Computed values

Within r²SCAN, a (210)-oriented surface of BaLaNb2O3N3 in Pc is found to have a surface energy of 1.3 J m⁻². Within the Bethe-Salpeter equation (on r2SCAN's bands, from G0W0's gap), Rb7GaP8O24 in P1 (gap: G0W0) is found to have a calculated first bright exciton energy (based on the G0W0 gap) of 6.18 eV.